Calculated properties

## Ni-Pt compound NiPt in R-3m, No. 166, (11-20) facet, film 9.4 angstroms in thickness
GGA-PBEsol results
density of electronic states g(E) within roughly 0.2 eV on either side of the Fermi level: 1.596 states/eV per atom
spin polarization around the Fermi energy: -60.61 %
max. atomic spin moment m_s: 0.888 Bohr magnetons

## Bi2Sb2Se3Te3 in P-1, P substituting for Se (3-fold site), 1 in 9
PET-OMAD-S (machine-learned potential) results
energy of substitution: 1.03 eV

## scandium niobium silicide ScNbSi in Fmmm, No. 69
r²SCAN results
density of electronic states g(E) within roughly 0.4 eV on either side of the Fermi level: 0.538 states/eV per atom

## Ge1 S1 Se1 in P3m1, No. 156, neutral vacancy on the S sublattice (site 2 of 2), supercell size: 24 atoms, reference: pure elements
LAK results
remark: doubtful: it includes the strain energy of another functional's geometry
formation energy: 0.89 eV

## Ge2 Sb1 Ta1 in R3m, No. 160, (11-20) facet, film 5.5 angstroms in thickness
GGA-PBEsol results
E_vac − E_F: 4.43 eV

## MgZnO2 in R3m, (11-20) surface, 4.9 Å film
GGA-PBE results
ionization energy: 5.48 eV

## C1 Ge6 Si1 in P3m1, No. 156, (11-20) facet, film 3.8 angstroms in thickness
DFT-LDA results
ionization energy: 4.62 eV

## 2H-AlP, (10-10) facet, film 10.0 angstroms in thickness
r²SCAN results
mean nearest-neighbour distance: 2.315 Å
slab thickness d between the centres of the outermost atoms: 8.161 Å
shortest interatomic distance: 2.242 Å

## cadmium calcium oxide CdCaO2 in P-4m2, No. 115, neutral vacancy on the Ca sublattice, supercell of 32 atoms
DFT-LDA results
net spin magnetic moment per cell: 2 Bohr magnetons
max. atomic spin moment m_s: 0.345 Bohr magnetons

## In5P4As in I-4m2
MACE-MPA-0+D3(BJ) (machine-learned potential) results
bulk modulus: 70 GPa

## Ni-Cu compound Ni2Cu in I4/mmm, No. 139, (100) facet, film 6.2 angstroms in thickness
GGA-PBEsol results
γ_surf: 2.43 J/m^2

## magnesium mercury telluride MgHg2Te3 in I-4m2, No. 119, (100) facet, film 9.2 angstroms in thickness
PBE+D3 results
ionization energy: 5.24 eV

## manganese mercury telluride MnHgTe2 in R3m, No. 160, (11-20) facet, film 6.8 angstroms in thickness
GGA-PBE results
remark: not the ground state; doubtful
density of electronic states g(E) within roughly 0.2 eV on either side of the Fermi level: 0.144 states/eV per atom
spin polarization around the Fermi energy: -40.41 %

## Ge3 Si5 W4 in Amm2, No. 38, Mo substitutional on W (next to 2 Ge and 8 Si), 8.33% Mo doping
GGA-PBEsol results
a-axis lattice constant: 9.179 Å
unit-cell parameter b: 4.591 Å
unit cell dimension c: 7.960 Å
avg. dopant–NN distance (10 neighbors): 2.641 Å
change in cell volume per atom: -0.037 %

## rock-salt AgBr
GFN1-xTB (tight binding) results
calculated band gap: 1.80 eV
measured: band gap = 2.68 eV (NaCl structure, indirect, at low temperature)

## Ga1 In5 P1 Sb5 in Cm, No. 8
SevenNet-l3i5 (machine-learned potential) results
polycrystalline shear modulus in the Voigt-Reuss-Hill approximation: 15.32 GPa
VRH Young's modulus: 40.75 GPa

## CuPt-ordered InGaSb2 in R3m, Sn substituting for Sb (next to 3 Ga and 1 In), 1 in 14
DFT-LDA results
remark: doubtful
density of electronic states g(E) within roughly 0.4 eV on either side of the Fermi level: 0.155 states/eV per atom

## As2Se2S, sheet
revTPSS results
remark: doubtful: it includes the strain energy of another functional's geometry
mixing enthalpy ΔH_mix with respect to As2Se3 and As2S3 in the same 2D structure: -3.988 meV per atom

## CoCuAl in F-43m
SevenNet-l3i5 (machine-learned potential) results
polycrystalline longitudinal sound velocity: 5.243 km/s
speed of sound (shear waves, polycrystal): 1.728 km/s
elastic Debye temperature θ_D: 241.9 K

## Ge1 Se2 in P-3m1, No. 164, Al substitutional on Ge, on 1 of 9 sublattice sites
DFT-LDA results
remark: doubtful
density of electronic states g(E) within roughly 0.4 eV on either side of the Fermi level: 0.388 states/eV per atom

## Sn2SiGeO8 in Pmmm
r²SCAN results
electron effective mass: 0.25 m_0

## titanium tantalum niobium boride Ti2TaNbB8 in Pmmm, No. 47
GGA-PBEsol results
a-axis lattice constant: 3.057 Å
unit-cell parameter b: 5.297 Å
unit cell dimension c: 6.460 Å

## Pb4 S3 Te1 in Pm-3m, No. 221
LDA (VWN) results
remark: doubtful: it includes the strain energy of another functional's geometry
excess enthalpy over a mechanical mixture of Fm-3m PbS and Fm-3m PbTe: 72.53 meV per atom

## Ti-Mo-Al compound Ti2MoAl in Fm-3m, No. 225
PW91 results
calculated band gap: 0.00 eV